Calculations on Ir at the Cu position in orthorhombic CuC$_2$N$_3$ (Cmcm, #63) (on 1 of 6 sublattice sites) with HSE06+D3(BJ) (remark: doubtful) yield a theoretical widest gap near the Fermi level of 1.052 eV.
Calculations on neutral Zn on the Si site in trigonal Zn$_3$CuSc$_3$Si$_2$ (P31m, #157) (27 atoms per supercell) with BEEF-vdW yield a density of states within about 0.4 eV of the Fermi level of 0.385 states/eV per atom.
With DD-RSH-CAM+SOC, we obtain for tetragonal ordered In$_{0.25}$Al$_{0.75}$Sb (I$\bar{4}$2m, #121) a theoretical widest gap near the Fermi level of 1.350 eV and a theoretical gap between filled and empty levels of 1.350 eV.
Calculations on a neutral Te vacancy in Zn3S2Te (R3m) (24-atom cell) with MVS yield a theoretical widest gap near the Fermi level of 1.447 eV and a theoretical gap between filled and empty levels of 1.447 eV.
With PET-MAD-S 1.6 (machine-learned potential), we obtain for tetragonal GaBa$_5$ (P4/mmm, #123) a bulk modulus of 11 GPa.
With r²SCAN, we obtain for Rb at the Ba position in orthorhombic ordered Ba$_{0.5}$Ca$_{0.5}$O (Pnma, #62) (on 1 of 8 sublattice sites) (remark: doubtful: the moment doesn't fit the electron count, so bands are partly filled on this k-mesh) a net spin moment of the cell of 0.788 μB and a largest spin moment on one atom of 0.193 μB.
Calculations on a two-dimensional structure of orthorhombic DySBr (Pmmn, #59) (2-layer-thick film) with r²SCAN+D3(BJ) yield a theoretical band gap of 0.73 eV.
Calculations on a two-dimensional structure of rhombohedral VZr$_3$Te$_8$ (R$\bar{3}$m, #166) (number of layers: 1) with HISS yield a magnetic moment of 0.14 μB per atom.